In₃GaTeSe₂S (No. 10)
functional: M06-SX
theoretical smallest valence-to-conduction band gap at the same k-point: 1.331 eV

CrMo₂O₈ (No. 164), fixed WMo₂O₈ cell
functional: rev-vdW-DF2
net spin moment: 0.18 μB per atom

Ir₄CuAuZn₆ (No. 12), ordered Immm structure
functional: r²SCAN
length of lattice vector a: 8.357 Å
cell parameter along the b axis: 6.215 Å
c-axis length: 6.657 Å
ρ: 14.38 g cm⁻³
mean NN distance: 2.571 Å

La4Au3Li (Pmm2)
functional: SevenNet-0 (machine-learned potential)
lowest optical-branch frequency at the BZ center (negative for an imaginary mode): 20.09 1/cm